First-principles data

According to r2SCAN+rVV10//rev-vdW-DF2, Cr3Si-type Mo$_{3}$Al has a formation enthalpy at 298 K including harmonic vibrational contributions of -0.252 eV atom⁻¹.

According to rev-vdW-DF2, ScI$_{3}$ in No. 148 (remark: not checked against measurements) has a harmonic formation enthalpy at 298 K relative to solid Sc and gaseous I2 at 1 bar of -1.569 eV atom⁻¹.

According to optB88-vdW//rev-vdW-DF2, WO2Cl2 in Pmc21 (remark: not checked against measurements; has imaginary modes) has an enthalpy of formation at 298 K, harmonic phonons, from solid W with O$_{2}$ gas at 1 bar and Cl$_{2}$ gas at 1 bar of -1.805 eV atom⁻¹.

According to rev-vdW-DF2, rhombohedral VI$_{3}$ (remark: not checked against measurements; open d shells are described poorly without a U) has a harmonic formation enthalpy at 298 K relative to solid V and gaseous I2 at 1 bar of -0.772 eV atom⁻¹.

At the RPBE//rev-vdW-DF2 level, NbCl4 in C2/m (remark: not checked against measurements) shows a harmonic formation enthalpy at 298 K relative to solid Nb and gaseous Cl$_{2}$ at 1 bar of -1.196 eV atom⁻¹.

At the r2SCAN+rVV10//rev-vdW-DF2 level, NbP$_{2}$ in No. 12 (remark: not checked against measurements) shows a Δ$_{f}$H at T = 298 K, harmonic, referenced to Nb(s) + black P of -0.792 eV atom⁻¹.

At the optB88-vdW//rev-vdW-DF2 level, c-Hf$_{3}$N$_{4}$ (remark: not checked against measurements) shows a harmonic formation enthalpy at 298 K relative to solid Hf and gaseous N$_{2}$ at 1 bar of -1.752 eV atom⁻¹.

At the optB88-vdW//rev-vdW-DF2 level, WAl$_{4}$ in No. 8 shows a formation enthalpy at 298 K including harmonic vibrational contributions of -0.170 eV atom⁻¹.